First-principles data

* MgPb6S7 (space group P-1), neutral point defect Vac_S (site 2 of 4), calculated in a cell of 28 atoms: DFT (r2SCAN) mean outward displacement of first-shell atoms from the defect site -0.042 Å, largest displacement of a host atom 0.567 Å
* SnGe3Si10 (space group Cm), neutral Sn-on-Ge antisite (site 2 of 3), 28-atom cell: DFT (PBEsol) mean outward displacement of first-shell atoms from the defect site 0.134 Å, largest displacement of a host atom 0.164 Å
* TaNbMo6 (space group P4/mmm), neutral point defect Nb_Ta, calculated in a cell of 32 atoms: DFT (r2SCAN) mean outward displacement of first-shell atoms from the defect site -0.003 Å, largest displacement of a host atom 0.005 Å
* ScPt4Al3 (space group R-3m), neutral Pt-on-Sc antisite, 32-atom cell: DFT (r2SCAN) mean outward displacement of first-shell atoms from the defect site -0.041 Å, largest displacement of a host atom 0.124 Å
* Heusler ZrAu2In (space group Fm-3m), neutral point defect Au_Zr, calculated in a cell of 32 atoms: DFT (r2SCAN) mean outward displacement of first-shell atoms from the defect site 0.041 Å, largest displacement of a host atom 0.075 Å
* Ti2Zn3Al3 (space group Pmmm), neutral point defect Vac_Al (site 2 of 3), calculated in a cell of 32 atoms: DFT (r2SCAN) mean outward displacement of first-shell atoms from the defect site -0.026 Å, largest displacement of a host atom 0.079 Å
* MgPb2Se3 (space group P-3m1), neutral point defect Vac_Mg, calculated in a cell of 48 atoms: DFT (r2SCAN) mean outward displacement of first-shell atoms from the defect site 0.120 Å, largest displacement of a host atom 0.161 Å
* Pd8InAl2 (space group P-1), neutral point defect Vac_Al, calculated in a cell of 33 atoms: DFT (r2SCAN) mean outward displacement of first-shell atoms from the defect site -0.026 Å, largest displacement of a host atom 0.107 Å
* CaCuBN (space group P4/nmm), neutral point defect Vac_B, calculated in a cell of 32 atoms: DFT (r2SCAN) mean outward displacement of first-shell atoms from the defect site 0.096 Å, largest displacement of a host atom 0.102 Å
* CaMg5La2 (space group C2/m), neutral point defect Vac_Mg (next to 4 Ca and 8 Mg), calculated in a cell of 32 atoms: DFT (r2SCAN) mean outward displacement of first-shell atoms from the defect site 0.000 Å, largest displacement of a host atom 0.205 Å
* In6AlSb7 (space group Imm2), neutral point defect Al_Sb (site 4 of 4), calculated in a cell of 28 atoms: DFT (r2SCAN) mean outward displacement of first-shell atoms from the defect site -0.119 Å, largest displacement of a host atom 0.188 Å
* Ag7In6 (space group R-3m), neutral point defect Vac_In (8-fold site), calculated in a cell of 26 atoms: DFT (r2SCAN) mean outward displacement of first-shell atoms from the defect site -0.110 Å, largest displacement of a host atom 0.417 Å
* Ti4WIn3 (space group P4/mmm), neutral point defect W_Ti (12-fold site), calculated in a cell of 32 atoms: DFT (r2SCAN) mean outward displacement of first-shell atoms from the defect site -0.013 Å, largest displacement of a host atom 0.157 Å
* Hg4SSe2Te (space group I-42m), neutral Se-on-S antisite, 32-atom cell: DFT (r2SCAN) mean outward displacement of first-shell atoms from the defect site 0.088 Å, largest displacement of a host atom 0.089 Å
* Hf5AlSn2 (space group C2/c), neutral point defect Vac_Hf (6-fold site), calculated in a cell of 32 atoms: DFT (r2SCAN) (remark: doubtful: the result may have an error that comes from the set-up or the analysis) mean outward displacement of first-shell atoms from the defect site -0.144 Å
* Ti4PdS8 (space group C2/m), neutral point defect Vac_S (site 2 of 3), calculated in a cell of 26 atoms: DFT (r2SCAN) mean outward displacement of first-shell atoms from the defect site 0.313 Å, largest displacement of a host atom 0.370 Å
* Ca3Mg7In4 (space group P-1), neutral Ca-on-Mg antisite (next to 2 Ca, 3 In and 5 Mg), 28-atom cell: DFT (r2SCAN) mean outward displacement of first-shell atoms from the defect site 0.113 Å, largest displacement of a host atom 0.220 Å
* Sn2SSe (space group R3m), neutral point defect Vac_Se, calculated in a cell of 28 atoms: r²SCAN+rVV10 mean outward displacement of first-shell atoms from the defect site 0.168 Å, largest displacement of a host atom 0.608 Å
* ZrTiSn2Se8 (space group P3m1), neutral point defect Vac_Sn (site 2 of 2), calculated in a cell of 48 atoms: r²SCAN+D3(BJ) mean outward displacement of first-shell atoms from the defect site -0.085 Å, largest displacement of a host atom 0.109 Å
* KGaCr2O8 (space group C2/m), neutral Cr vacancy, 36-atom cell: DFT (r2SCAN) mean outward displacement of first-shell atoms from the defect site -0.389 Å, largest displacement of a host atom 1.711 Å
* Ga2Al5P4As3 (space group R3m), neutral point defect Vac_Al (site 1 of 5), calculated in a cell of 42 atoms: DFT (r2SCAN) mean outward displacement of first-shell atoms from the defect site 0.039 Å, largest displacement of a host atom 0.067 Å
* Ba2CuGeSi2 (space group Fmmm), neutral point defect Vac_Ge, calculated in a cell of 24 atoms: DFT (r2SCAN) mean outward displacement of first-shell atoms from the defect site 0.191 Å, largest displacement of a host atom 0.409 Å
* NbFeNiGa (space group F-43m), neutral point defect Vac_Ga, calculated in a cell of 32 atoms: DFT (PBEsol) mean outward displacement of first-shell atoms from the defect site -0.057 Å, largest displacement of a host atom 0.076 Å
* In6GaPAs6 (space group Imm2), neutral As vacancy (site 1 of 6), 28-atom cell: DFT (r2SCAN) mean outward displacement of first-shell atoms from the defect site -0.137 Å, largest displacement of a host atom 1.080 Å